{"compound": "Ga3AlN4", "space_group": "P3m1", "method": "GLLB-SC", "m_h* (harmonic average over directions) [m_e]": 0.613}